Calculated properties

With ωB97M-V/SMD//B3LYP-D4 with no outer waters, we obtain for [Hf(C₁₀H₁₄N₂O₈)(H₂O)₂]2+ (solvent: water) (square antiprismatic, singlet, ligand bound by 2 amine N and 4 carboxyl O, protonated at carboxyl O ×2; ligand, in any protonation state: ethylenediaminetetraacetate) a lowest Wiberg bond order from Hf to the ligand's carboxyl O of 0.38, a highest Wiberg bond order from Hf to the ligand's carboxyl O of 0.61, a lowest Wiberg bond order from Hf to the ligand's amine N of 0.33, a highest Wiberg bond order from Hf to the ligand's amine N of 0.34, a lowest Wiberg bond order from Hf to water of 0.37 and a highest Wiberg bond order from Hf to water of 0.40.